Calculated properties

Formula & System & Theory & Remark & Segregation energy from a substitutional site in bulk IrAl (negative if bound) (most stable site) [eV] \\
\hline
Al-site P at the [1$\bar{1}$0] symmetric tilt Σ3 (112) grain boundary in CsCl-type IrAl & one solute atom per 0.88 nm² & r2SCAN & not checked against measurements & -1.18 \\